Simulation summary

According to r²SCAN, S trapped at a vacancy of Si in TiSi (Pnma) (remark: not checked against measurements) has a log₁₀(N_vac/N_host) for a trapped S fraction of 0.5 at T = 100 °C of -75.7, a log₁₀(N_vac/N_host) for a trapped S fraction of 0.5 at T = 400 °C of -42.3 and a log₁₀(N_vac/N_host) for a trapped S fraction of 0.5 at T = 800 °C of -26.8.